{"compound": "tetragonal ZrNbPt12Sb2", "space_group": "I4/mmm", "method": "rev-vdW-DF2", "density of states within about 0.4 eV of the Fermi level [states/eV per atom]": 0.638}
{"compound": "triclinic CoNiV4Se8", "space_group": "P-1", "method": "PBEsol", "density of states within about 0.4 eV of the Fermi level [states/eV per atom]": 0.748}
{"compound": "orthorhombic PbNb6S16", "space_group": "Amm2", "system": "at 1 GPa", "method": "r²SCAN+SOC", "density of states within about 0.4 eV of the Fermi level [states/eV per atom]": 0.289}
{"compound": "monoclinic C16H8Br8GaS4Se8", "space_group": "C2/c", "system": "-0.5% uniaxial strain along [001]", "method": "r²SCAN+D3(BJ)-ATM", "density of states within about 0.4 eV of the Fermi level [states/eV per atom]": 0.070}
{"compound": "Ba2MnNbO6", "space_group": "Fm-3m", "system": "no spin", "method": "rMGGAC", "density of states within about 0.4 eV of the Fermi level [states/eV per atom]": 0.564}
{"compound": "trigonal HfMo3Se2Te6", "space_group": "P3m1", "system": "-2.4% uniaxial strain along [0001]", "method": "v2-sregTM", "remark": "doubtful: the run may have ended in a false, metastable or unconverged electronic or spin state", "density of states within about 0.4 eV of the Fermi level [states/eV per atom]": 0.243}
{"compound": "monoclinic Nb4Rh4As3P", "space_group": "Pm", "method": "r2SCAN", "density of states within about 0.4 eV of the Fermi level [states/eV per atom]": 0.593}
{"compound": "cubic Ir21B6Sn2", "space_group": "Fm-3m", "system": "at 10 GPa", "method": "SCAN+rVV10", "density of states within about 0.4 eV of the Fermi level [states/eV per atom]": 0.571}